Calculated properties

Formula	Space group	Case	Method	Average volume per atom [Å^3/atom]
MnPt4CoNi3	Imm2	+3% biaxial strain in the (001) plane	PBEsol	13.4
Ca2ZnO3	P-3m1, No. 164	-	PBEsol+D3(BJ)	11.8